First-principles data

With r2SCAN meta-GGA, we obtain for Pd₆GaSe₂ (I4mm) (remark: metallic, and in good metals electrons carry most of the heat) a bulk modulus divided by modulus of rigidity of 3.92, a longitudinal elastic wave velocity (vl) of 4.08 km/s, a shear wave velocity of 1.78 km/s, an average elastic wave velocity vm of 2.01 km/s, a Debye temperature of 233 K and a lower limit of lattice thermal conductivity of 0.64 W/m·K.